{"compound": "CaCu₂Ga₂ intermetallic", "space_group": "P4/nmm", "method": "DFT (r2SCAN)", "g(E_F) [per eV per atom]": 0.43}
{"compound": "CsHgPo", "space_group": "Immm", "method": "r2SCAN+rVV10", "g(E_F) [per eV per atom]": 0.018}